Cu<sub>5</sub>Sc [#216] / HSE06 / lowest optical-branch frequency at the BZ center (negative for an imaginary mode): 83.70 cm-1
molybdenum [#229] / M06-SX / N(E) within ~0.2 eV of E<sub>F</sub>: 0.371 states/eV per atom / mean Fermi velocity ⟨v<sub>F</sub>⟩: 10.99 10⁵ m/s